Calculated properties

Cu5Ga9Se16 (#115) / the study of doping limits (r2SCAN, against HSE06's band edges) / EF − EV at the p-type doping limit -0.01 eV / upper limit of the Fermi level under n-type doping, measured down from the CBM 0.483 eV